r²SCAN+rVV10 run on an α-In2Se3-type monolayer of Ga2Se3, at +2% biaxial strain, uniform polarization reversal at fixed lattice, starting with the fourfold metal below and sixfold above, s is the path length over all atoms (remark: not checked against measurements) finished: height of the middle anion above the metals' mean at s = 0.29 Å = 0.36 Å, height of the middle anion above the metals' mean at s = 0.58 Å = 0.33 Å, height of the middle anion above the metals' mean at s = 0.88 Å = 0.29 Å, height of the middle anion above the metals' mean at s = 1.13 Å = 0.24 Å, height of the middle anion above the metals' mean at s = 1.48 Å = 0.17 Å, height of the middle anion above the metals' mean at s = 1.74 Å = 0.11 Å
r²SCAN+rVV10 run on single-layer In2S3 with an α-In2Se3-type structure, at +4% biaxial strain, uniform polarization reversal at fixed lattice, starting with the fourfold metal below and sixfold above, s is the path length over all atoms (remark: not checked against measurements) finished: height of the middle anion above the metals' mean at s = 0.29 Å = 0.40 Å, height of the middle anion above the metals' mean at s = 0.59 Å = 0.38 Å, height of the middle anion above the metals' mean at s = 0.9 Å = 0.34 Å, height of the middle anion above the metals' mean at s = 1.2 Å = 0.29 Å, height of the middle anion above the metals' mean at s = 1.5 Å = 0.23 Å, height of the middle anion above the metals' mean at s = 1.82 Å = 0.16 Å